DFT results

AlCo$_4$Fe (C2/m) / r²SCAN / root-mean-square band velocity at E$_F$: 4.27 10⁵ m/s / a-axis plasma frequency: 5.76 eV / plasma frequency along the b axis: 5.69 eV / plasma energy along the c direction: 5.90 eV
Lu2ScNi9 (R3m) / r²SCAN / root-mean-square band velocity at E$_F$: 2.44 10⁵ m/s / a-axis plasma frequency: 3.14 eV / plasma frequency along the b axis: 3.14 eV / plasma energy along the c direction: 2.48 eV
tetragonal RhTi / r²SCAN / root-mean-square band velocity at E$_F$: 3.78 10⁵ m/s / a-axis plasma frequency: 4.84 eV / plasma frequency along the b axis: 4.84 eV / plasma energy along the c direction: 6.31 eV
Al$_9$Ni$_2$Rb (P6/mmm) / r²SCAN / root-mean-square band velocity at E$_F$: 6.51 10⁵ m/s / a-axis plasma frequency: 2.88 eV / plasma frequency along the b axis: 2.88 eV / plasma energy along the c direction: 4.80 eV
Rh5Ge3 (Pbam) / r²SCAN / root-mean-square band velocity at E$_F$: 2.37 10⁵ m/s / a-axis plasma frequency: 2.67 eV / plasma frequency along the b axis: 1.97 eV / plasma energy along the c direction: 2.82 eV
Rh$_5$Ge$_2$Si (Pbam) / r²SCAN / root-mean-square band velocity at E$_F$: 2.50 10⁵ m/s / a-axis plasma frequency: 2.82 eV / plasma frequency along the b axis: 2.01 eV / plasma energy along the c direction: 2.96 eV
LaFe3Al2 (Cmmm) / r²SCAN / root-mean-square band velocity at E$_F$: 3.96 10⁵ m/s / a-axis plasma frequency: 3.89 eV / plasma frequency along the b axis: 3.91 eV / plasma energy along the c direction: 4.35 eV
SmIr2Si2 (I4/mmm) / r²SCAN / root-mean-square band velocity at E$_F$: 5.57 10⁵ m/s / a-axis plasma frequency: 3.84 eV / plasma frequency along the b axis: 3.84 eV / plasma energy along the c direction: 5.50 eV
Al$_3$Cu$_7$La$_2$ (P2/m) / r²SCAN / root-mean-square band velocity at E$_F$: 5.24 10⁵ m/s / a-axis plasma frequency: 3.91 eV / plasma frequency along the b axis: 4.64 eV / plasma energy along the c direction: 4.52 eV
Ga$_4$InRh$_5$ (P4/mmm) / r²SCAN / root-mean-square band velocity at E$_F$: 6.96 10⁵ m/s / a-axis plasma frequency: 4.86 eV / plasma frequency along the b axis: 4.86 eV / plasma energy along the c direction: 4.62 eV
L12 Ir$_3$Ti (Pm$\bar{3}$m) / r²SCAN / root-mean-square band velocity at E$_F$: 5.28 10⁵ m/s / a-axis plasma frequency: 5.88 eV / plasma frequency along the b axis: 5.88 eV / plasma energy along the c direction: 5.88 eV
Al$_5$Ag (P$\bar{3}$m1) / r²SCAN / root-mean-square band velocity at E$_F$: 11.27 10⁵ m/s / a-axis plasma frequency: 9.08 eV / plasma frequency along the b axis: 9.08 eV / plasma energy along the c direction: 7.66 eV
Ga$_5$Co$_6$Ge (Cmmm) / r²SCAN / root-mean-square band velocity at E$_F$: 5.66 10⁵ m/s
CoNiAl2 (P4/mmm) / r²SCAN / root-mean-square band velocity at E$_F$: 7.12 10⁵ m/s / a-axis plasma frequency: 6.37 eV / plasma frequency along the b axis: 6.37 eV / plasma energy along the c direction: 5.56 eV
TaAl2 (I41/amd) / r²SCAN / root-mean-square band velocity at E$_F$: 4.35 10⁵ m/s / a-axis plasma frequency: 3.20 eV / plasma frequency along the b axis: 3.20 eV / plasma energy along the c direction: 2.56 eV
Ni$_7$Co$_2$ (P$\bar{3}$1m) / r²SCAN / root-mean-square band velocity at E$_F$: 4.09 10⁵ m/s / a-axis plasma frequency: 6.48 eV / plasma frequency along the b axis: 6.48 eV / plasma energy along the c direction: 6.00 eV
Ir$_4$ThLu (F$\bar{4}$3m) / r²SCAN / root-mean-square band velocity at E$_F$: 3.51 10⁵ m/s / a-axis plasma frequency: 3.48 eV / plasma frequency along the b axis: 3.48 eV / plasma energy along the c direction: 3.48 eV
Al$_9$Co$_2$Na (P6/mmm) / r²SCAN / root-mean-square band velocity at E$_F$: 6.47 10⁵ m/s / a-axis plasma frequency: 3.06 eV / plasma frequency along the b axis: 3.06 eV / plasma energy along the c direction: 4.58 eV
Al$_5$Mn$_3$ (I4/mmm) / r²SCAN / root-mean-square band velocity at E$_F$: 4.74 10⁵ m/s / a-axis plasma frequency: 3.52 eV / plasma frequency along the b axis: 3.52 eV / plasma energy along the c direction: 3.42 eV
Mn3Al9Si (P63/mmc) / r²SCAN / root-mean-square band velocity at E$_F$: 4.26 10⁵ m/s
B2 FeCo (Pm-3m) / r²SCAN / root-mean-square band velocity at E$_F$: 8.49 10⁵ m/s / a-axis plasma frequency: 7.20 eV / plasma frequency along the b axis: 7.20 eV / plasma energy along the c direction: 7.20 eV
Fe3Ni13 (P-6m2) / r²SCAN / root-mean-square band velocity at E$_F$: 4.30 10⁵ m/s / a-axis plasma frequency: 5.82 eV / plasma frequency along the b axis: 5.82 eV / plasma energy along the c direction: 5.45 eV
Zr2W3Si4 (Pnma) / r²SCAN / root-mean-square band velocity at E$_F$: 2.99 10⁵ m/s / a-axis plasma frequency: 3.24 eV / plasma frequency along the b axis: 1.91 eV / plasma energy along the c direction: 2.60 eV
Al$_4$NiCa (Cmcm) / r²SCAN / root-mean-square band velocity at E$_F$: 7.86 10⁵ m/s / a-axis plasma frequency: 6.22 eV / plasma frequency along the b axis: 3.84 eV / plasma energy along the c direction: 5.36 eV
Ir$_2$LuSi (I4$_1$/amd) / r²SCAN / root-mean-square band velocity at E$_F$: 3.62 10⁵ m/s / a-axis plasma frequency: 3.00 eV / plasma frequency along the b axis: 3.00 eV / plasma energy along the c direction: 2.01 eV
AlGaCo (Pmmm) / r²SCAN / root-mean-square band velocity at E$_F$: 6.41 10⁵ m/s / a-axis plasma frequency: 4.81 eV / plasma frequency along the b axis: 6.29 eV / plasma energy along the c direction: 6.40 eV
Mn3FeAl4 (P4/mmm) / r²SCAN / root-mean-square band velocity at E$_F$: 3.79 10⁵ m/s / a-axis plasma frequency: 3.21 eV / plasma frequency along the b axis: 3.21 eV / plasma energy along the c direction: 4.42 eV
W2Si (Fddd) / r²SCAN / root-mean-square band velocity at E$_F$: 3.95 10⁵ m/s / a-axis plasma frequency: 3.19 eV / plasma frequency along the b axis: 3.95 eV / plasma energy along the c direction: 2.72 eV
Sc3Rh4Cu (P4/mmm) / r²SCAN / root-mean-square band velocity at E$_F$: 5.26 10⁵ m/s / a-axis plasma frequency: 4.44 eV / plasma frequency along the b axis: 4.44 eV / plasma energy along the c direction: 4.79 eV
Al$_9$La$_3$Li$_2$ (Immm) / r²SCAN / root-mean-square band velocity at E$_F$: 4.55 10⁵ m/s / a-axis plasma frequency: 2.51 eV / plasma frequency along the b axis: 3.27 eV / plasma energy along the c direction: 3.00 eV
GaRh$_3$Ho$_2$ (P$\bar{3}$m1) / r²SCAN / root-mean-square band velocity at E$_F$: 4.90 10⁵ m/s / a-axis plasma frequency: 2.91 eV / plasma frequency along the b axis: 2.91 eV / plasma energy along the c direction: 3.11 eV
PbNiCe (Pnma) / r²SCAN / root-mean-square band velocity at E$_F$: 1.75 10⁵ m/s / a-axis plasma frequency: 1.44 eV / plasma frequency along the b axis: 2.23 eV / plasma energy along the c direction: 1.80 eV